* TlSr2ScV2O10 (P-1): r²SCAN G 38 GPa, Young modulus 99 GPa